Calculated properties

| Compound | Symmetry | Case | Functional | Remark | Result |
|---|---|---|---|---|---|
| KBaCuTeO6(010) | Imm2 | - | r2SCAN+rVV10 | - | ionization energy 5.79 eV |
| Sn2(OH)Cl2F3 | C2/m | - | r2SCAN+rVV10 | - | formation energy -1.89 eV/atom |
| BaTiN2 | P4/nmm | - | DFT (r2SCAN) | - | bulk elastic modulus 110 GPa |
| MnNi15Cu4 | P-1 | - | DFT (r2SCAN) | - | crystal density 9.11 g cm⁻³; energy above the lowest-energy combination of other phases 38 meV per atom; cohesive energy 4.43 eV/atom; density of states at the Fermi level 0.89 per eV per atom |
| BaCa2Ru2O7 | Cmc21 | - | r2SCAN+rVV10 | the magnetic order is undecided | net spin moment 0.33 μB/atom |
| V5Mn4Fe2 | R-3m | - | DFT (r2SCAN) | - | average formation energy E_f for a vacancy set 2.56 eV |
| NpB2 | P6/mmm | dilute Cu solute | DFT (r2SCAN) | - | solution energy of Cu 1.88 eV; Cu dissolution enthalpy under solute-saturated conditions 1.95 eV; lattice volume change per dissolved copper atom 10.9 Å3; heat of solution at saturation minus that from the element 0.07 eV |
| Ta4W4CuCd | C2/m | - | DFT (r2SCAN) | - | crystal density 16.26 g cm⁻³; cohesive energy 6.88 eV/atom; density of states at the Fermi level 0.603 per eV per atom |